First-principles data

## BiAsTe (Pnma)
r2SCAN results
cell length a: 8.540 Å
length of lattice vector b: 4.065 Å
cell parameter along the c axis: 10.93 Å
crystallographic density Dx: 7.200 g cm⁻³
avg. NN distance rNN: 2.785 Å